First-principles data

CoNiSi4 [P4/nmm], In substituting for Si (next to 4 Co), 1 in 32; LDA; substitution energy: 1.87 eV